Computed values

With band alignment (HSE06, as a correction to r2SCAN+rVV10), we obtain for the (111) surface of Cs2NaRhF6 in Fm-3m (remark: about 1.7 eV more on a face of like energy) a band-edge overpotential for oxygen evolution χ(O₂) at pH 7 (HSE06) of 0.25 eV.
Calculations on Cs$_{3}$BP$_{2}$(11$\bar{1}$) surface in C2/c with band alignment (HSE06, as a correction to r2SCAN+rVV10) (remark: about 0.7 eV less on a face of like energy) yield a band-edge overpotential for oxygen evolution χ(O₂) at pH 7 (HSE06) of -2.17 eV and a min(HER margin, OER margin) at pH = 7 (HSE06, most stable surface) of -2.17 eV.